compound & case & theory & remark & result \\
\hline
gaseous tin tetrabromide (SnBr4) & Br atom (bonded to Sn; one of 4 alike), isolated molecule & HSE06 ΔSCF on r2SCAN+rVV10 geometries & - & Br 3d5/2 core-electron binding energy (CEBE) relative to vacuum after calibration to a single measured line 76.26 eV; Br 3d5/2 BE shift (reference: Br attached to H in HBr vapor) -1.10 eV \\
hydroxylated α-Al$_{2}$O$_{3}$(0001) surface with 15.3 bridging OH groups per nm² & Br atom (in Br3Hf; bonded to Hf; accepting an H bond from O; Br-Hf 2.61 Å) of the adsorbed product of the step O-H* + HfBr4 → O-HfBr3* + HBr, coverage 0.73 per nm² & PBEsol ΔSCF on r2SCAN+rVV10 geometries & its lab check passed, but had no case like this; the product may have lower forms & Br 3d5/2 BE (vs. E$_{vac}$ of the adsorbate-free surface, one-point calibration to experiment) 72.75 eV \\
(2×2)-O/Ru(0001) (0.25 ML, hcp hollow) & Br atom (in Br2Si; bonded to Si) of reacted SiBr4 (split into Br2Si (on O and Ru) and 2 × Br (on Ru)), coverage 0.99 per nm² & r2SCAN ΔSCF on r2SCAN+rVV10 geometries & its lab check passed, but had no case like this; other products may be lower & Br 3d5/2 BE (vs. E$_{F}$, one-point calibration to experiment) 68.74 eV \\
adsorbate-free Cu(111) & Br atom (bonded to B, and to Cu of the surface; one of 3 alike) of intact adsorbed BBr3, coverage 1.14 per nm² & RPBE ΔSCF on r2SCAN+rVV10 geometries & its lab check passed, but had no case like this; at best metastable, as a reacted form is lower & Br 3d5/2 BE (vs. E$_{F}$, one-point calibration to experiment) 69.41 eV \\